Simulation summary

[evGW0@r2SCAN] rhombohedral Al6Si5 (space group R-3c, No. 167), using the Al6Ge5 cell parameters: theoretical band gap Eg = 0.84 eV
[LDA] rhombohedral B2PSb (space group R3m, No. 160): theoretical band gap Eg = 0.29 eV
[LDA (VWN)] tetragonal MgIr2Ga (space group P4/mmm, No. 123), under biaxial strain of +1.5% in the (100) plane: theoretical band gap Eg = 0.00 eV
[HSE06] rhombohedral Cd5ZnSSe5 (space group R3, No. 146), +1% (0001) biaxial strain, out-of-plane dimension fixed: theoretical band gap Eg = 1.72 eV